DFT results

At the PET-OMat-S (machine-learned potential) level, AlN in P$\bar{6}$m2, No. 187 shows a total energy per atom referenced to the zinc-blende (B3) structure of 760.0 meV per atom.